Simulation summary

At the r²SCAN+rVV10 level, the reaction OH(surface) + HF(g) → F(surface) + H2O(g) on hydroxylated m-ZrO<sub>2</sub>(001) (7.5 bridging OH nm⁻²) after exchange of 1.9 OH nm⁻² for F (1.07 nm² cell) (remark: not checked against measurements) shows a mean energy change of the reaction on going from zero to this coverage of -0.49 eV and a coverage-averaged reaction energy, 0.9 nm⁻² → this coverage of -0.49 eV.
At the rev-vdW-DF2//r²SCAN+rVV10 level, the reaction H(surface) + HF(g) → F(surface) + H2(g) on H-capped Ge(100)-(2×1) dimer surface, one H per dimer atom, after F substitution of 6.3 H per square nanometre (1.28 nm² cell) (remark: r2SCAN+rVV10 missed its lab check on metals) shows a mean energy change of the reaction on going from zero to this coverage of -0.28 eV and a coverage-averaged reaction energy, 4.7 nm⁻² → this coverage of -0.17 eV.
At the r²SCAN+rVV10 level, the reaction H2O(g) → O(surface) + H2(g) on initially unpassivated gold (111) surface with oxygen adsorbed to an areal density of 20.6 atoms/nm² (0.87 nm² cell) (remark: this method missed its lab check; a rebuilt layer, which a real surface needn't reach) shows a mean energy change of the reaction on going from zero to this coverage of 2.31 eV.
At the r²SCAN+rVV10 level, the reaction 1/2 N2(g) → N(surface) on initially bare Ir(100), after adsorbing 3.4 N per nm² (1.18 nm² cell) (remark: this method missed its lab check; a rebuilt layer, which a real surface needn't reach) shows a mean energy change of the reaction on going from zero to this coverage of -0.38 eV and a coverage-averaged reaction energy, 0.9 nm⁻² → this coverage of -0.41 eV.